crystal  symmetry  method  result
hafnium(IV) oxide (HfO₂)  P-3m1  rev-vdW-DF2  frequency of the lowest Γ-point optical mode (negative values denote imaginary frequencies) 285.6 1/cm
TiPd4  I4/m  PET-MAD-S 1.6 (machine-learned potential)  elastic stiffness constant C44 84.62 GPa; VRH Poisson's ratio 0.341; isotropic aggregate VP 4.750 km s⁻¹; shear sound speed (polycrystalline) 2.336 km s⁻¹; θD from the mean sound velocity 316.7 K
TaVO₅  P-1  vdW-DF-C09  calculated minimum direct energy gap 1.835 eV
LaCd₂  P6/mmm  DFT-PBEsol  formation energy -0.38 eV per atom